{"formula": "α-Al2O3", "sg": "R-3c", "case": "N on O's site, charge +2, spin 1/2, about C1 symmetry, nucleus: Al with 5 O at 1.85 to 1.99 Å and 1 N at 1.96 Å, 1.96 Å from the atom with the most spin", "xc": "PBEsol on HSE06 geometries", "e²qQ/h of ²⁷Al [MHz]": 4.38, "∫(ρ↑ − ρ↓) dV over the atom's Voronoi cell [electrons]": -0.003}
{"formula": "aluminum nitride (AlN)", "case": "N vacancy (VN), charge 0, spin 1/2, about Cs symmetry, nucleus: Al with 4 N at 1.88 to 1.90 Å, 5.89 Å from the atom with the most spin, mean of 2 alike", "xc": "r²SCAN on HSE06 geometries", "e²qQ/h of ²⁷Al [MHz]": 1.95, "∫(ρ↑ − ρ↓) dV over the atom's Voronoi cell [electrons]": 0.006}